1. V4TcRu (Cmmm): r2SCAN meta-GGA heat of formation -0.4 eV/atom
2. tetragonal LaRh$_2$Si$_2$ (#139), elements: metals: r2SCAN meta-GGA formation energy of the most stable exchange antisite pair 2.50 eV
3. tetragonal CuInSi$_2$As$_4$ (#82), neutral vacancy on the Cu sublattice: r²SCAN+rVV10 ΔM$_{tot}$ per vacancy 0.00 μB
4. BaMg2Pd (Cmcm): r2SCAN meta-GGA heat of formation -0.4 eV/atom
5. Al5CsTe12Zn4 (P1, No. 1): r²SCAN+rVV10 G-modulus 19 GPa, elastic modulus (E) 47 GPa
6. (01-18) rhombohedral CsAc$_3$Sb$_2$Te$_2$ surface (#166): r²SCAN+rVV10 surface energy 0.5 J/m2
7. orthorhombic K$_2$CaTiO$_4$ (#57): r²SCAN+rVV10 volumetric mass density 3.49 g cm⁻³, energy relative to competing phases 72 meV atom⁻¹, crystal binding energy relative to isolated atoms 5.32 eV/atom
8. CaCrO4 (I41/amd): r²SCAN+rVV10 G-modulus 31 GPa, elastic modulus (E) 83 GPa